Simulation summary

Mg4Se3 in P-43m
functional: DFT (r2SCAN)
hole effective mass in the lightest direction: 0.50 m₀
largest principal effective mass of holes: 0.50 m₀
density of states effective mass of holes m_dh: 2.12 m₀
splitting between the top two valence bands at the VBM: 1.83 eV
minimum splitting between the top two valence bands near the VBM: 1.54 eV
abs(E_v↑ − E_v↓): 0.00 eV

LaCoO3 in P-1
functional: DFT (r2SCAN)
hole effective mass in the lightest direction: 3.04 m₀
largest principal effective mass of holes: 6.33 m₀
density of states effective mass of holes m_dh: 7.20 m₀
splitting between the top two valence bands at the VBM: 0.39 eV
minimum splitting between the top two valence bands near the VBM: 0.02 eV
abs(E_v↑ − E_v↓): 0.09 eV